| crystal | symmetry | system | theory | remark | result |
|---|---|---|---|---|---|
| CuMnSeTe | Cm | neutral Mn vacancy, 32-atom cell, from the pure elements | PET-OMat-S (machine-learned potential) | - | defect formation energy 1.21 eV |
| Cd2SSe | I-42d | - | vdW-DF3-opt2 | - | formation energy per atom -0.63 eV per atom |
| Ta2NbW4 | Cm, No. 8 | neutral niobium on the tantalum site (14-fold site), calculated in a cell of 28 atoms | r2SCAN+D3(BJ) | - | density of states within about 0.4 eV of the Fermi energy 0.625 states/eV per atom |
| Ti11SbAl4C8 | Pm, No. 6 | two dopants in close proximity | PET-OMat-S (machine-learned potential) | - | energy change ΔE on forming the pair from isolated defects 0.072 eV |
| Sc4Ru3In | P4/mmm, No. 123 | neutral vacant scandium site, 32-atom supercell, referenced to the pure elements | PBEsol | - | defect formation energy 3.27 eV |
| HfPdSb (010) | Pnma, No. 62 | 8.7 Å thick layer | PET-MAD-S 1.6 (machine-learned potential) | - | surface formation energy 1.19 J/m2 |
| K2LiSb | Cmcm, No. 63 | neutral vacant potassium site, 32-atom supercell, referenced to the pure elements | PBEsol | - | defect formation energy 1.72 eV |
| Sc3Ir2Ga4 | C2/m, No. 12 | - | r2SCAN | - | cell volume per atom 17.0 Å^3/atom |
| Ti2NiSi2 | P4/mbm, No. 127 | - | PBEsol | - | formation energy per atom -0.82 eV per atom |
| Ca2Ir2Al3 | C2/m, No. 12 | - | HSE06 | - | calculated band-gap energy 0.00 eV |
| IrPt3Sb8 | R-3 | neutral He interstitial, 24-atom cell, from the pure elements | r2SCAN+SOC | doubtful: it includes the strain energy of another functional's geometry | defect formation energy 2.07 eV |
| Ga5AlAs2Sb4 | Pmm2 | neutral As-on-Ga antisite (site 1 of 5), 24-atom cell, from the pure elements | WC | doubtful: it includes the strain energy of another functional's geometry | defect formation energy 1.54 eV |